{"compound": "monoclinic CoP₂O₇", "space_group": "P2₁/c", "method": "r2SCAN+U", "enthalpy of formation [eV per atom]": -1.88}
{"compound": "tetragonal Ti₉ZnAl₂", "space_group": "P4/mmm", "method": "r2SCAN", "enthalpy of formation [eV per atom]": -0.22}